clean (100)-oriented TiN surface, reaction PhSH → SPh* + H* (by S-H scission, on the surface's metal atoms; PhSH = benzenethiol), 1.16 nm² surface unit cell; r²SCAN+rVV10 (remark: a structure isn't fully relaxed); q_Bader of the reacting Ti atom at the transition state 1.88 e; q_Bader of the reacting S atom at the transition state -0.19 e; q_Bader of the reacting H atom at the transition state -0.17 e